With rev-vdW-DF2//r2SCAN+rVV10, we obtain for BCl3 adsorbed on methyl-terminated amorphous SiO2 with residual OH (2.8 Si-CH3 and 1.4 OH per nm²), a model of SiOCH (surface cell area 1.45 nm²) (remark: not checked against measurements; one patch of a glass that a learned potential made; the slab may have a lower form) an energy of molecular adsorption, with negative values meaning bound of -0.32 eV.